[revTPSS] Fe1 P1 Te1 (P2₁/c, #14): computed minimum direct band gap = 1.011 eV
[r2SCAN+rVV10] Nb1 S1 Te1 (Cm, #8): computed bandgap energy = 0.00 eV
[HSE06] Al1 Fe1 H6 Na1 (P312, #149) (remark: doubtful): harmonic mean of the directional hole effective masses = 7.099 m₀
[DD-RSH-CAM] BaHfAs2O8 (P-3m1), on the lattice of BaHfP2O8: computed bandgap energy = 8.36 eV